Compound	Space group	System	Method	Remark	Wind effective valence times resistivity, K, with the current parallel to the atomic jump (negative sign for a wind force along the electron flow) [uOhm cm]
Ru	P63/mmc	jump of one solute Hf atom into a neighboring Ru vacancy, 2.7 Å jump with fractional vector 1, 1, 0	RPBE + a wind-force scattering model	the same calculation in r2SCAN missed its lab check; its sign is often wrong in transition metals	60